Formula  Symmetry  Functional  Remark  Result
V4CrGa  No. 12  r2SCAN meta-GGA  -  elastic constant C46 -5.6 GPa
Sr3NiScO6  C2/c  r²SCAN+U  -  elastic constant C11 227 GPa; elastic constant C12 72.8 GPa; elastic constant C13 88.8 GPa; elastic constant C22 211 GPa; elastic constant C23 61.4 GPa; elastic constant C33 218 GPa
BaZnGeO4  P63  r2SCAN meta-GGA  -  elastic constant C11 119 GPa; elastic constant C12 71.3 GPa; elastic constant C13 51.1 GPa; elastic constant C33 112 GPa; elastic constant C44 33.7 GPa
Ca3LaCr2Ti2O12  No. 1  r²SCAN+U  -  elastic constant C44 116 GPa; elastic constant C55 108 GPa; elastic constant C66 106 GPa; elastic constant C14 2.9 GPa; elastic constant C15 0.2 GPa; elastic constant C16 -3.0 GPa
Tb5O4(SeO3)2Cl3  No. 12  r2SCAN meta-GGA  -  elastic constant C44 15.9 GPa; elastic constant C55 18.9 GPa; elastic constant C66 46.5 GPa; elastic constant C15 9.9 GPa; elastic constant C25 10.6 GPa; elastic constant C35 20.5 GPa
InSn2Bi  No. 59  r²SCAN+rVV10  -  elastic constant C11 93.4 GPa; elastic constant C12 8.6 GPa; elastic constant C13 60.9 GPa; elastic constant C22 137 GPa; elastic constant C23 11.9 GPa; elastic constant C33 92.2 GPa
YAgAu2Ga2  No. 164  r2SCAN meta-GGA  -  elastic constant C11 178 GPa; elastic constant C12 93.1 GPa; elastic constant C13 80.8 GPa; elastic constant C33 92.8 GPa; elastic constant C44 30.9 GPa; elastic constant C14 7.0 GPa
Ni2SnSb  Pmmn  r2SCAN meta-GGA  -  elastic constant C44 80.8 GPa; elastic constant C55 45.5 GPa; elastic constant C66 81.5 GPa
ZrTaS4  No. 10  r²SCAN+rVV10  -  elastic constant C46 -4.9 GPa
C8H8BiCl3N4  No. 2  r²SCAN+rVV10  -  elastic constant C24 -5.4 GPa; elastic constant C25 -0.7 GPa; elastic constant C26 4.2 GPa; elastic constant C34 1.7 GPa; elastic constant C35 -4.5 GPa; elastic constant C36 1.2 GPa
C5H8N6O  No. 2  r²SCAN+rVV10  -  elastic constant C24 1.7 GPa; elastic constant C25 6.0 GPa; elastic constant C26 6.0 GPa; elastic constant C34 8.5 GPa; elastic constant C35 -4.8 GPa; elastic constant C36 5.1 GPa
ZrFeRh4Zn2  No. 123  r2SCAN meta-GGA  -  elastic constant C11 321 GPa; elastic constant C12 118 GPa; elastic constant C13 157 GPa; elastic constant C33 286 GPa; elastic constant C44 105 GPa; elastic constant C66 69.7 GPa
Ba3Ge2B6O16  No. 2  r2SCAN meta-GGA  -  elastic constant C11 180 GPa; elastic constant C12 48.7 GPa; elastic constant C13 43.7 GPa; elastic constant C22 115 GPa; elastic constant C23 43.5 GPa; elastic constant C33 168 GPa
C18H12O14Y2  No. 2  r²SCAN+rVV10  -  elastic constant C11 53.1 GPa; elastic constant C12 27.9 GPa; elastic constant C13 30.7 GPa; elastic constant C22 59.3 GPa; elastic constant C23 29.6 GPa; elastic constant C33 94.8 GPa
NaYNiWO6  P21  r²SCAN+U  -  elastic constant C44 74.3 GPa; elastic constant C55 70.4 GPa; elastic constant C66 78.3 GPa; elastic constant C15 4.8 GPa; elastic constant C25 -2.4 GPa; elastic constant C35 11.5 GPa
Sr2PtO3  No. 71  r2SCAN meta-GGA  -  elastic constant C11 145 GPa; elastic constant C12 43.2 GPa; elastic constant C13 59.1 GPa; elastic constant C22 356 GPa; elastic constant C23 53.0 GPa; elastic constant C33 279 GPa
Sc4Co2RhGa  No. 166  r2SCAN meta-GGA  -  elastic constant C11 181 GPa; elastic constant C12 68.6 GPa; elastic constant C13 61.1 GPa; elastic constant C33 201 GPa; elastic constant C44 64.9 GPa; elastic constant C14 -6.7 GPa
Sr2MnTiO5  No. 46  r²SCAN+U  -  elastic constant C11 201 GPa; elastic constant C12 103 GPa; elastic constant C13 90.7 GPa; elastic constant C22 186 GPa; elastic constant C23 57.1 GPa; elastic constant C33 202 GPa
Pb2Se5  No. 1  r²SCAN+rVV10  -  elastic constant C24 -3.1 GPa; elastic constant C25 3.5 GPa; elastic constant C26 -3.4 GPa; elastic constant C34 -4.6 GPa; elastic constant C35 3.4 GPa; elastic constant C36 -1.2 GPa
Ti5S8  No. 12  r2SCAN meta-GGA  -  elastic constant C11 123 GPa; elastic constant C12 43.0 GPa; elastic constant C13 40.9 GPa; elastic constant C22 150 GPa; elastic constant C23 32.5 GPa; elastic constant C33 157 GPa
Ta3Nb4In  No. 123  r2SCAN meta-GGA  -  elastic constant C11 259 GPa; elastic constant C12 131 GPa; elastic constant C13 142 GPa; elastic constant C33 237 GPa; elastic constant C44 52.2 GPa; elastic constant C66 45.9 GPa
YRuSi2  No. 11  r2SCAN meta-GGA  -  elastic constant C46 -4.9 GPa
Mg3Pd2Pt  No. 164  r2SCAN meta-GGA  elastically unstable  elastic constant C11 179 GPa; elastic constant C12 93.7 GPa; elastic constant C13 67.2 GPa; elastic constant C33 206 GPa; elastic constant C44 16.4 GPa; elastic constant C14 -36.8 GPa
LaScTe3  No. 62  r²SCAN+rVV10  -  elastic constant C11 104 GPa; elastic constant C12 36.0 GPa; elastic constant C13 39.2 GPa; elastic constant C22 85.8 GPa; elastic constant C23 30.5 GPa; elastic constant C33 64.9 GPa
SbSe2  No. 12  r²SCAN+rVV10  -  elastic constant C46 -7.6 GPa
Sr2MgAg2  No. 12  r2SCAN meta-GGA  -  elastic constant C44 16.4 GPa; elastic constant C55 16.1 GPa; elastic constant C66 20.5 GPa; elastic constant C15 -2.2 GPa; elastic constant C25 1.2 GPa; elastic constant C35 -3.2 GPa
AgSnTeSe4  No. 74  r²SCAN+rVV10  -  elastic constant C11 70.0 GPa; elastic constant C12 52.9 GPa; elastic constant C13 40.6 GPa; elastic constant C22 94.4 GPa; elastic constant C23 54.7 GPa; elastic constant C33 33.0 GPa
ScZr2Ni9  No. 123  r2SCAN meta-GGA  -  elastic constant C11 264 GPa; elastic constant C12 136 GPa; elastic constant C13 135 GPa; elastic constant C33 263 GPa; elastic constant C44 106 GPa; elastic constant C66 106 GPa
CaAg4Bi  No. 216  r2SCAN meta-GGA  -  elastic constant C11 97.0 GPa; elastic constant C12 58.9 GPa; elastic constant C44 28.0 GPa
ZrCu7Ga5  No. 44  r2SCAN meta-GGA  -  elastic constant C11 210 GPa; elastic constant C12 88.0 GPa; elastic constant C13 89.3 GPa; elastic constant C22 277 GPa; elastic constant C23 72.6 GPa; elastic constant C33 252 GPa
Ca2InSi  No. 11  r2SCAN meta-GGA  -  elastic constant C46 2.2 GPa
Cu6InSn  No. 25  r2SCAN meta-GGA  -  elastic constant C11 214 GPa; elastic constant C12 94.1 GPa; elastic constant C13 104 GPa; elastic constant C22 184 GPa; elastic constant C23 90.9 GPa; elastic constant C33 155 GPa